cubic MgO₂, Ge substitutional on Mg, 1 in every 16 substituted by PBEsol → ΔE_sub 4.7 eV
monoclinic In₅AlP₄As₂ (Pm), Hg substitutional on Al, 1 in every 4 substituted by MACE-MPA-0 (machine-learned potential) → ΔE_sub 1.5 eV